Computed values

- C3 Ge2 Si5 in Cm, no. 8: MACE-MPA-0 (machine-learned potential) E_f 0.19 eV per atom
- Fe1 H8 Mg2 Sr1 in P3̄m1, no. 164: DFT-PBEsol E_f -0.53 eV per atom
- Janus SnSSe, two-dimensional structure, 1-layer slab: PET-OMat-S (machine-learned potential) (remark: doubtful: it includes the strain energy of another functional's geometry) E_f -0.35 eV per atom
- Pt2 Se3 Te3 Zr1 in Cm, no. 8: rev-vdW-DF2 E_f -0.59 eV per atom
- ordered CoSi₀.₅Ge₀.₅ in P2₁, no. 4: DFT (r2SCAN) E_f -0.24 eV per atom
- InAlO3 in R3m: DFT (r2SCAN) (remark: doubtful: it includes the strain energy of another functional's geometry) E_f -2.58 eV per atom
- wurtzite CdTe in P63mc: MACE-MPA-0 (machine-learned potential) E_f -0.49 eV per atom; vs expt.: CdTe (F-43m): formation enthalpy -24.1 kcal/mol
- Br6 Cs2 Pb1 Sn1 in Fm3̄m, no. 225: PET-MAD-S 1.6 (machine-learned potential) E_f -1.54 eV per atom
- Al1 C1 N3 Nb2 Ta1 in Pmm2, no. 25: LAK (remark: doubtful: it includes the strain energy of another functional's geometry) E_f -0.83 eV per atom
- Fe1 Zr2 in I4/mcm, no. 140: MACE-MPA-0 (machine-learned potential) E_f -0.14 eV per atom
- Se2 Sn1 Zn1 in R3m, no. 160, two-dimensional structure, 1-layer slab: PET-MAD-S 1.6+D3(BJ) (machine-learned potential) E_f -0.44 eV per atom
- SiGe3O8 in P3: MACE-MPA-0 (machine-learned potential) E_f -2.06 eV per atom
- MgZnO2 in P4/mmm: DFT (r2SCAN) (remark: doubtful: it includes the strain energy of another functional's geometry) E_f -2.30 eV per atom
- ε-indium monoselenide, two-dimensional structure, 1-layer slab: PBE+D3(BJ) E_f -0.41 eV per atom
- Ag1 In4 Ni1 in I422, no. 97: DFT-PBE E_f -0.03 eV per atom
- Pt1 Se1 Te1 in P3m1, no. 156: DFT (LDA) (remark: doubtful: it includes the strain energy of another functional's geometry) E_f -0.41 eV per atom